Calculated properties

| Formula | Symmetry | Method | Result |
|---|---|---|---|
| zinc-blende technetium mononitride | - | r2SCAN+rVV10 | calculated density 7.92 g/cm³; ΔE vs. competing phases 172 meV/atom; crystal binding energy relative to isolated atoms 5.76 eV/atom; density of states at the Fermi energy 0.43 per eV per atom |
| Al2ZnGeN4 | I-4 | r2SCAN+rVV10 | calculated density 4.78 g/cm³; ΔE vs. competing phases 24 meV/atom; crystal binding energy relative to isolated atoms 5.07 eV/atom |